Simulation summary

CsRb3HFBr2 (Pm) by HSE06 hybrid DFT (remark: doubtful: it includes the strain energy of another functional's geometry) => ΔH_mix relative to Rb₄HFBr₂ (P2/m) and Cs₄HFBr₂ (P2/m) 2.283 meV/atom